m-HfO₂, complex formed by a Zr-on-Hf substitution and a Nb-on-Hf substitution, charge 0, spin 1/2, about C1 symmetry, nucleus: Nb with 7 O at 2.00 to 2.26 Å, part of the defect and with the most spin by hybrid DFT (HSE06) (remark: transition-metal guests' couplings missed their lab check; much of the isotropic part may be the PAW potential's error; the PAW potential put a test molecule's isotropic part far off; the orbital term is left out, and may be large) -> isotropic ⁹³Nb hyperfine coupling a -250 MHz
reaction Ni(iPr-amd)2* → Ni(CH₃CH(CH₃)NC(CH₃)NC(CH₃)CH₃)(iPr-amd)* + H* on Al/Ni-terminated NiAl(110) precovered with 4.9 C₂H₅ per nm², 1.64 nm² cell, iPr-amd: N,N'-diisopropylacetamidinate by rev-vdW-DF2 (remark: the barrier may be too high, as the path starts above the reactants' lowest state) -> C-H distance in the transition state (breaking bond) 2.14 Å, magnitude of the transition state's imaginary frequency (rigid slab) 68 cm-1, net Bader charge on the adsorbate in the transition state -0.21 e, zero-point correction to the forward barrier -0.18 eV
wurtzite AlN, complex formed by an O-on-N substitution and a Li-on-Al substitution, charge +1, spin 1, about Cs symmetry, nucleus: O with 3 Al at 1.87 to 1.88 Å and 1 Li at 1.94 Å, part of the defect, 3.45 Å from the atom with the most spin by PBEsol on HSE06 geometries -> isotropic ¹⁷O hyperfine coupling a 0.24 MHz, axial ¹⁷O hyperfine coupling b (A∥ = a + 2b) 0.19 MHz, quadrupole coupling eQVzz/h of ¹⁷O 2.40 MHz, net spin on the atom (in its Voronoi cell) 0.004 electrons
AlTiN₂ (I4₁/amd, no. 141), bound P–vacancy pair, with the vacancy on the Al site,, P coordinated to 3 N, one Ti atom shifted from its own site onto the Al sublattice by RPBE on rescaled r2SCAN geometries (remark: not checked against measurements; the small cell strains the interstitial, raising its energy; the lone vacancy reconstructs, with one Ti atom moved from its own site to a site of Al) -> binding energy of interstitial P to the vacancy (positive if they attract, without zero-point energy) 3.45 eV, binding energy of interstitial P to the vacancy (positive if they attract, with zero-point energy from r2SCAN) 3.46 eV
amorphous 2:3:1 indium-gallium-zinc oxide, O atom (bonded to 1 In and 2 Ga; 3.21 Å from the defect) at an O vacancy (charge 0; the missing O was bonded to 1 In and 2 Ga; nearest metals In at 1.3 Å, Ga at 1.8 Å, Ga at 2.4 Å, In at 3.3 Å and Zn at 3.5 Å) by DFT (r2SCAN) (remark: not checked against measurements; a learned potential made the glass; with the core hole its sign may differ) -> initial-state O 1s binding-energy shift (relative to its element's mean in the defect-free film) -0.28 eV, initial-state O 1s binding-energy shift (relative to the same atom without the defect) -0.13 eV
HF* on Co/Si-terminated CoSi₂(110) by detailed balance with unit sticking on rev-vdW-DF2 (remark: this method missed its lab check on binding energies) -> log10 of the desorption rate constant in s⁻¹ (200 °C) 11.7, log10 of the desorption rate constant in s⁻¹ (300 °C) 12.0, log10 of the desorption rate constant in s⁻¹ (400 °C) 12.2
wurtzite BeO (P6₃mc, no. 186), complex formed by an interstitial H atom and an O vacancy defect, charge -3, C1 symmetry, local vibrational mode: the highest of 3, mainly a stretch of Be-H by RPBE at r2SCAN's lattice (remark: rough, as the stretch pulls hard on its neighbours) -> harmonic wavenumber (104-site cell, one k-point) 2040 cm-1
γ-InSe (R3m) with 2 % of the In atoms substituted by Zn, i.e. 3.4×10²⁰ Zn per cm³, 3D bulk layered phase, charge-neutral ordered dopants, site bonded to 3 Se and 1 In, lower half of its layer along z, undoped r2SCAN+rVV10 cell, 3m dopant site, no spin-orbit by r2SCAN on r2SCAN+rVV10 geometries (remark: not checked against measurements; another form is close in energy, and other methods may prefer it) -> number of free holes per dopant 1